Calculated properties

When Ga diffusion along the Σ5(310)[001] STGB in fcc Cu is calculated with PBEsol (remark: the same calculation in r2SCAN missed its lab check), the migration barrier of the pair of substitutional Ga and a vacancy on Cu sites (along [001]) is 0.68 eV, the migration barrier of the pair of substitutional Ga and a vacancy on Cu sites (along [1-30]) is 0.80 eV, the migration barrier of the Ga interstitial or interstitialcy (along [001]) is 0.46 eV and the migration barrier of the Ga interstitial or interstitialcy (along [1-30]) is 0.72 eV.